Calculated properties

* YNbV<sub>5</sub>Sn<sub>6</sub> (Cmm2): SCAN (remark: doubtful: it includes the strain energy of another functional's geometry) energy of mixing ΔE<sub>mix</sub> (reference states: YNb<sub>6</sub>Sn<sub>6</sub> and YV<sub>6</sub>Sn<sub>6</sub>, both in space group P6/mmm) 9.048 meV per atom
* YNb<sub>2</sub>V<sub>4</sub>Sn<sub>6</sub> (C222): SCAN (remark: doubtful: it includes the strain energy of another functional's geometry) energy of mixing ΔE<sub>mix</sub> (reference states: YNb<sub>6</sub>Sn<sub>6</sub> and YV<sub>6</sub>Sn<sub>6</sub>, both in space group P6/mmm) 12.93 meV per atom